Q: What does r2SCAN meta-GGA give for tetragonal HfZr2Pd4Sb4 [I-42m, tetragonal]?
A: The highest phonon frequency ω_max is 219 cm⁻¹, the DOS-weighted average phonon frequency ωav is 144 cm⁻¹, the Debye temperature ΘD based on the mean phonon frequency ⟨ω⟩ is 277 K, the maximum phonon gap is 0 cm⁻¹, the zero-point energy is 26.9 meV/atom and the specific isochoric heat capacity cv at T = 298 K is 0.206 J/g·K.

Task: estimate the r2SCAN meta-GGA result for θ-TaN [P-6m2].
Answer: highest phonon frequency ω_max 641 cm⁻¹, DOS-weighted average phonon frequency ωav 382 cm⁻¹, Debye temperature ΘD based on the mean phonon frequency ⟨ω⟩ 733 K, maximum phonon gap 200 cm⁻¹, zero-point energy 71.0 meV/atom and specific isochoric heat capacity cv at T = 298 K 0.190 J/g·K

Task: estimate the r2SCAN+rVV10 result for tetragonal In2BiSb [I-42d, tetragonal] (remark: may be too low, without LO-TO splitting).
Answer: highest phonon frequency ω_max 175 cm⁻¹

Q: What does r2SCAN meta-GGA give for Ir3Ge7 [Im-3m] (remark: may be too low, without LO-TO splitting)?
A: The highest phonon frequency ω_max is 283 cm⁻¹.